DFT results

According to PET-OMat-S (machine-learned potential), LaPdGe<sub>2</sub>Sn in I4mm, No. 107 (remark: without LO-TO splitting) has a top optical phonon of 205 cm-1.